Calculated properties

HSE06 ΔSCF predicts that an O atom (bonded to 3 Hf at 2.03 to 2.12 Å; 2.8 Å from the defect's centre; 5.8 Å into the amorphous HfO2 from the other interface) at interstitial H (charge -1; 4.2 Å into the amorphous HfO2 from the interface) in a stack of amorphous Al2O3 capped with amorphous HfO2 (remark: atoms' shifts narrowly missed their lab check; one small model of the interface; includes a wider rearrangement of the stack) has a ΔEB(O 1s) referenced to the average line position inside the a-HfO2 layer without the defect of -0.28 eV.
r2SCAN ΔSCF gives a nearest-neighbor Si_Hf–Si_Hf pair in zircon-type HfSiO4 (charge 0, atom: O with 2 Si at 1.64 to 1.69 Å, 1.7 Å from the defect) (remark: such values missed their lab check) an O 1s core-level binding energy shift from the defect-free crystal of 0.14 eV, an initial-state component of the oxygen 1s XPS chemical shift, referenced to the defect-free host of -0.17 eV and a core-hole screening component of the oxygen 1s XPS chemical shift vs. the defect-free crystal of 0.31 eV.
HSE06 ΔSCF gives an O atom (bonded to 1 Ga at 1.90 Å, 1 Zn at 1.97 Å and 2 In at 2.15 to 2.25 Å; 3.2 Å from the defect's centre; 7.0 Å into the amorphous InGaZnO4 from the other interface) at an O vacancy with added 2 H (charge +2; 6.8 Å into the amorphous InGaZnO4 from the interface) in a stack of amorphous InGaZnO4 capped with amorphous Al2O3 (remark: atoms' shifts narrowly missed their lab check; one small model of the interface; includes a wider rearrangement of the stack; atoms move off their sites) an O 1s BE shift vs. the same atom without the defect of 0.63 eV.
LAK ΔSCF on r2SCAN geometries predicts that an O atom (of a hydroxyl; neighbours In at 2.12 Å (which has 5 O), Zn at 2.17 Å (4 O), In at 2.35 Å (6 O); H at 0.987 Å; 0.99 Å from the defect) at interstitial H (charge -1; as a hydroxyl; nearest metals In at 2.3 Å, Zn at 2.4 Å, In at 2.5 Å, In at 2.7 Å and In at 2.9 Å) in a-In–Ga–Zn–O with cation ratio In:Ga:Zn = 10:1:1 (remark: a learned potential made the glass; it may ionize in a larger cell; metals trap two of the electrons, and in HSE06 such forms are almost never as stable as charge +1; includes a lasting rearrangement of the glass; without the cell's charged background, about 0.2 eV higher per unit of positive charge) has an O 1s chemical shift in binding energy, referenced to the average of all O sites in the defect-free film of 1.55 eV.
r2SCAN ΔSCF on HSE06 geometries gives an O atom (bonded to 1 H at 0.97 Å and 3 In at 2.11 to 2.35 Å; bonded to the added H; 2.3 Å into the amorphous In2O3 from the interface) at an O vacancy with added NH (charge +5; spin moment 1 μB; 1.3 Å into the amorphous In2O3 from the interface) in a stack of amorphous In2O3 capped with amorphous HfO2 (remark: atoms' shifts narrowly missed their lab check; one small model of the interface; the mean of any spin-split line; includes a wider rearrangement of the stack; atoms move off their sites; the passivant doesn't stay bonded at the defect) an O 1s BE shift vs. the same atom without the defect of 2.41 eV.
PBEsol ΔSCF on r2SCAN geometries predicts that an O atom (bonded to 1 Ti at 1.92 Å and 2 Zr at 2.00 to 2.06 Å; 2.5 Å from the defect's centre; 1.9 Å into the orthorhombic Hf0.5Zr0.5O2 from the electrode's outer plane that the polarization points away from) at interstitial N (1.4 Å outside the electrode's outer plane that the polarization points away from) in a stack of orthorhombic Hf0.5Zr0.5O2 between TiN(111) electrodes with 5.6 more O per nm² (remark: atoms' shifts narrowly missed their lab check; one small model of the interface; the oxide has a head-to-head domain wall; includes a wider rearrangement of the stack; atoms move off their sites) has an O 1s BE shift vs. the same atom without the defect of -1.26 eV, an O 1s ΔBE, initial-state part (with defect minus without, same atom) of -1.50 eV and a core-hole screening contribution to the O 1s shift with respect to the same atom in the absence of the defect of 0.24 eV.
r2SCAN ΔSCF predicts that a random atom in In2O3 in the amorphous phase (no defects introduced) (remark: not checked against measurements; a learned potential made the glass) has an O 1s core-level shift (CLS) from the mean O 1s BE of the defect-free film, maximum across 56 sites of 0.77 eV, a site-to-site variation (1σ) in the O 1s core-level shift across 56 sites of 0.34 eV, an O 1s ⟨ΔEb⟩ over the 19 sites with bonds to 3 In (zero at the mean O binding energy of the film without defects) of -0.25 eV and an O 1s ⟨ΔEb⟩ over the 37 sites with bonds to 4 In (zero at the mean O binding energy of the film without defects) of 0.16 eV.
PBEsol ΔSCF on r2SCAN+rVV10 geometries predicts that an O atom (in C10H14IrO4; bonded to C and Ir; O-C 1.28 Å, O-Ir 1.99 Å; one of 2 alike) of the adsorbed product of the step O-H* + Ir(acac)3 → O-Ir(acac)2* + Hacac on hydroxylated α-Al2O3(0001), with 15.3 bridging OH per nm² (coverage 0.73 per nm²) (remark: its lab check passed, but had no case like this; the product may have lower forms) has a XPS chemical shift of O 1s from the substrate component of 1.91 eV.
r2SCAN ΔSCF on HSE06 geometries predicts that an O atom (bonded to 1 Si at 1.61 Å and 1 Zr at 1.94 Å with an angle of 136°; 2.8 Å from the defect's centre; 0.4 Å into the amorphous SiO2 from the interface) at an O vacancy (charge 0; 0.3 Å into the amorphous ZrO2 from the interface) in a stack of amorphous SiO2 capped with amorphous ZrO2 (remark: atoms' shifts narrowly missed their lab check; one small model of the interface) has an O 1s BE shift vs. the same atom without the defect of -0.15 eV.
PBEsol ΔSCF on HSE06 geometries gives an O atom (bonded to 2 Al at 1.78 to 1.82 Å and 1 Zn at 1.88 Å; bonded to the added Al; 1.2 Å into the amorphous HfO2 from the interface) at an O vacancy with 2 Al in place of 2 Hf beside it (charge 0; 1.1 Å into the amorphous HfO2 from the interface) in a stack of amorphous HfO2 on amorphous In3GaZn2O8 (remark: atoms' shifts narrowly missed their lab check; one small model of the interface; includes a wider rearrangement of the stack; atoms move off their sites) an O 1s BE shift vs. the same atom without the defect of -0.15 eV, an O 1s ΔBE, initial-state part (with defect minus without, same atom) of -0.74 eV and a core-hole screening contribution to the O 1s shift with respect to the same atom in the absence of the defect of 0.59 eV.
PBEsol ΔSCF on HSE06 geometries predicts that an O atom (bonded to 2 Si at 1.60 to 1.63 Å with an angle of 137°; 2.6 Å from the defect's centre; 1.5 Å into the amorphous SiO2 from the interface) at interstitial H (charge +1; 0.3 Å into the Si from the interface) in a stack of SiO2-covered Si(001) (model #2) (remark: atoms' shifts narrowly missed their lab check; one small model of the interface) has a ΔEB(O 1s) referenced to the average line position inside the a-SiO2 layer without the defect of 0.00 eV, an initial-state component of the O 1s binding-energy shift, referenced to the average peak position inside the pristine a-SiO2 of 0.97 eV and a final-state relaxation component of the oxygen 1s photoemission shift from the average line inside the amorphous SiO2 before the defect is introduced of -0.97 eV.
r2SCAN ΔSCF on HSE06 geometries predicts that an O atom (bonded to 3 Zr at 2.07 to 2.19 Å; 1.6 Å from the defect's centre; 2.6 Å into the amorphous ZrO2 from the interface) at an O vacancy (charge +2; 4.1 Å into the amorphous ZrO2 from the interface) in a stack of amorphous Al2O3 capped with amorphous ZrO2 (remark: atoms' shifts narrowly missed their lab check; one small model of the interface; includes a wider rearrangement of the stack) has a ΔEB(O 1s) referenced to the average line position inside the a-ZrO2 layer without the defect of 0.61 eV.